Computed values

With r²SCAN, we obtain for SrRh2InSn in P4/nmm a shear modulus of 29.6 GPa, a modulus of elasticity in tension of 80.5 GPa, a Poisson's ratio of 0.36, a calculated density of 7.90 g cm⁻³, a bulk modulus of elasticity of 95.4 GPa and a universal anisotropy of 0.24.